Computed values

- SiO2/Si(110), Si atom (bonded to 1 P at 2.34 Å and 3 Si at 2.35 to 2.40 Å; bonded to the added P; 0.8 Å into the Si from the interface) at a Si dangling bond (backed by two O and one Si) with P in place of the Si (charge 0; 1.5 Å into the amorphous SiO2 from the interface) in a stack: HSE06 (remark: one small model of the interface) intrinsic-atomic-orbital (IAO) charge of Si (ground state) -0.14 e
- amorphous InGaZnO4 capped with amorphous SiO2 (model no. 2), Si atom (bonded to 1 H at 1.48 Å and 3 O at 1.62 to 1.64 Å; bonded to the added H; 0.8 Å into the amorphous SiO2 from the interface) at an O vacancy with added H (charge +1; 0.1 Å into the amorphous SiO2 from the interface) in a stack: HSE06 (remark: one small model of the interface; includes a wider rearrangement of the stack) intrinsic-atomic-orbital (IAO) charge of Si (ground state) 1.56 e
- HfO2/SiO2 on Si0.75Ge0.25(001) pseudomorphically strained to Si, Si atom (bonded to 2 Si at 2.31 to 2.35 Å and 1 Ge at 2.40 Å; 2.4 Å from the defect's centre; 1.7 Å into the Si0.75Ge0.25 from the Si0.75Ge0.25/SiO2 interface at the channel's upper face) at a Si vacancy with added 3 H (charge -1; 3.2 Å into the Si0.75Ge0.25 from the Si0.75Ge0.25/SiO2 interface at the channel's upper face) in a stack: HSE06 (remark: one small model of the interface; the alloy is an ordered stand-in) intrinsic-atomic-orbital (IAO) charge of Si (ground state) -0.34 e
- HfO2/SiO2 on Si0.5Ge0.5(001) pseudomorphically strained to Si, Si atom (bonded to 1 P at 2.29 Å and 3 Si at 2.35 to 2.40 Å; bonded to the added P; 1.8 Å into the Si0.5Ge0.5 from the Si0.5Ge0.5/SiO2 interface at the channel's upper face) at a Si dangling bond (backed by one Ge, one O and one Si) with P in place of the Si (charge 0; 0.5 Å into the Si0.5Ge0.5 from the Si0.5Ge0.5/SiO2 interface at the channel's upper face) in a stack: HSE06 (remark: one small model of the interface; the alloy is an ordered stand-in) intrinsic-atomic-orbital (IAO) charge of Si (ground state) -0.04 e
- SiO2 on 4H-SiC(0001) and (000-1), Si atom (bonded to 3 C at 1.87 to 1.98 Å; 1.9 Å from the defect's centre; 3.1 Å into the 4H-SiC from the interface at the Si face (0001) of 4H-SiC) at a C vacancy (charge 0; 1.3 Å into the 4H-SiC from the interface at the Si face (0001) of 4H-SiC) in a stack: HSE06 (remark: one small model of the interface; atoms move off their sites) intrinsic-atomic-orbital (IAO) charge of Si (ground state) 0.70 e
- HfO2/SiO2 gate stack on Si(001), Si atom (bonded to 3 O at 1.66 to 1.69 Å and 1 Hf at 2.75 Å; 1.5 Å from the defect's centre; 0.9 Å into the amorphous SiO2 from the SiO2/HfO2 interface nearest the channel's upper face) at an O vacancy (charge 0; 0.5 Å into the amorphous SiO2 from the SiO2/HfO2 interface nearest the channel's upper face) in a stack: HSE06 (remark: one small model of the interface) intrinsic-atomic-orbital (IAO) charge of Si (ground state) 1.05 e
- Si3N4/Si(001), Si atom (bonded to 3 Si at 2.34 to 2.43 Å; 2.2 Å from the defect's centre; 5.2 Å into the Si from the interface) at a Si vacancy (charge 0; 3.8 Å into the Si from the interface) in a stack: HSE06 (remark: one small model of the interface; atoms move off their sites) intrinsic-atomic-orbital (IAO) charge of Si (ground state) -0.05 e
- ZrO2/SiO2 on Si(001), Si atom (bonded to 3 O at 1.62 to 1.66 Å and 1 Si at 2.51 Å; 1.2 Å from the defect's centre; 2.5 Å into the amorphous SiO2 from the Si/SiO2 interface at the channel's upper face) at an O vacancy (charge 0; 2.2 Å into the amorphous SiO2 from the Si/SiO2 interface at the channel's upper face) in a stack: HSE06 (remark: one small model of the interface) intrinsic-atomic-orbital (IAO) charge of Si (ground state) 1.39 e